Task: estimate the r2SCAN result for SrScSi4N7 (P63mc) (at 600 K).
Answer: 50% quantile of the κL-weighted phonon frequency distribution 98 1/cm and 90% quantile of the κL-weighted phonon frequency distribution 417 1/cm

Q: What does r2SCAN give for monoclinic Ba2Ho(BO3)2Cl (P21/m)?
A: The root mean square displacement (RMSD) of B along the crystallographic a axis at 298 K is 0.078 Å, the u_rms(B) along b at 298 K is 0.082 Å, the rms thermal displacement of B atoms parallel to c at 298 K is 0.087 Å, the root mean square displacement (RMSD) of O along the crystallographic a axis at 298 K is 0.095 Å, the u_rms(O) along b at 298 K is 0.095 Å and the rms thermal displacement of O atoms parallel to c at 298 K is 0.114 Å.

Q: What does r2SCAN give for hexagonal PrCuIn (P-62m)?
A: The electrical resistivity at 300 K is 67.0 μΩ-cm.

Q: What does HSE06 + SOC give for hole transport in orthorhombic Ca2Nb2O7 (calcium pyroniobate) (Cmc21)?
A: The thermoelectric power at 300 K and a carrier density of 1e+18 cm⁻³ is 676 uV/K, the thermoelectric power at 300 K and a carrier density of 1e+19 cm⁻³ is 478 uV/K, the thermoelectric power at 300 K and a carrier density of 1e+20 cm⁻³ is 282 uV/K and the thermoelectric power at 300 K and a carrier density of 1e+21 cm⁻³ is 93 uV/K.

Task: estimate the HSE06 + SOC result for negative charge carriers (e⁻) in cubic Al4Sb3As (P-43m).
Answer: thermoelectric power at 600 K and a carrier density of 1e+18 cm⁻³ -405 uV/K, thermoelectric power at 600 K and a carrier density of 1e+19 cm⁻³ -227 uV/K and thermoelectric power at 600 K and a carrier density of 1e+20 cm⁻³ -132 uV/K

Task: estimate the r²SCAN + SOC result for holes in Ca2MgBiN (P4/mmm) (remark: The undoped crystal's own electrons and holes change the coefficient by 10 μV/K or more up to 10²⁰ per cm³ at 300 K, up to 10²⁰ at 600 K and up to 10²⁰ at 900 K, and the second set's often at heavier doping and lower temperature too. Those values hang on the overlap, and on giving electrons and holes the same relaxation time. r2SCAN can close a real gap. HSE06 gives these bands no gap).
Answer: thermoelectric power at 600 K and a carrier density of 1e+18 cm⁻³ 11 uV/K, thermoelectric power at 600 K and a carrier density of 1e+19 cm⁻³ 22 uV/K, thermoelectric power at 600 K and a carrier density of 1e+20 cm⁻³ 67 uV/K and thermoelectric power at 600 K and a carrier density of 1e+21 cm⁻³ 37 uV/K

Q: What does r2SCAN give for ZrSnGe2O7 (C2)?
A: The average electronic dielectric constant is 4.21.

Q: What does r²SCAN+U give for monoclinic Mn5O8 (C2/m) (evaluated at temperature T = 300 K)?
A: The phonon frequency below which 50% of the heat is carried for a grain size of 100 nm is 107 1/cm and the phonon frequency below which 90% of the heat is carried for a grain size of 100 nm is 293 1/cm.

Task: estimate the r2SCAN result for tetragonal TiSnO4 (I-4m2) (evaluated at temperature T = 600 K).
Answer: phonon frequency below which 50% of the heat is carried for a grain size of 100 nm 104 1/cm and phonon frequency below which 90% of the heat is carried for a grain size of 100 nm 299 1/cm

Task: estimate the r2SCAN result for orthorhombic RuGa2 (Fddd) (evaluated at temperature T = 600 K).
Answer: cubic-to-harmonic force ratio in percent at classical thermal displacements 20, percentage contribution of four-phonon processes to the scattering of heat-carrying phonons 14 and percentage contribution of tunneling to thermal conductivity 9

Q: What does PBEsol+U give for Ni3Cr2O8 (C2221)?
A: The second-order elastic constant C44 is 56.3 GPa, the second-order elastic constant C55 is 67.3 GPa and the second-order elastic constant C66 is 66.9 GPa.

Task: estimate the r2SCAN result for trigonal CaPtIrO6 (P-31c) (evaluated at temperature T = 600 K).
Answer: v_median of heat carriers along the axis of smallest κ 1.3 km/s and median lifetime of the phonons responsible for heat conduction along the hardest heat-flow direction 7.8 ps

Task: estimate the r2SCAN result for Al2O3 (Pbcn) (at 300 K).
Answer: phonon frequency below which 50% of the heat is carried for a grain size of 100 nm 199 1/cm and phonon frequency below which 90% of the heat is carried for a grain size of 100 nm 441 1/cm

Q: What does r2SCAN give for orthorhombic Sr2Pt2Cu (Immm)?
A: The Drude plasma frequency is 4.2 eV, the root mean square electron velocity on the Fermi surface is 0.70 ×10⁶ m/s, the Allen–Dynes logarithmically averaged phonon energy is 9.9 meV, the ħω̄_2 is 11 meV, the electron-phonon coupling constant λ times mean square phonon energy is 26 meV² and the median phonon energy weighted by α²F(ω)/ω is 9.9 meV.

Q: What does r²SCAN+U give for NiP2O7 (P21) (at 300 K)?
A: The 50% quantile of the κL-weighted phonon frequency distribution is 83 1/cm and the 90% quantile of the κL-weighted phonon frequency distribution is 282 1/cm.

Q: What does HSE06 + SOC give for negative charge carriers (e⁻) in orthorhombic SrYAgSeS2 (Cmcm)?
A: The thermoelectric power at 600 K and a carrier density of 1e+18 cm⁻³ is -571 uV/K, the thermoelectric power at 600 K and a carrier density of 1e+19 cm⁻³ is -374 uV/K, the thermoelectric power at 600 K and a carrier density of 1e+20 cm⁻³ is -188 uV/K and the thermoelectric power at 600 K and a carrier density of 1e+21 cm⁻³ is -60 uV/K.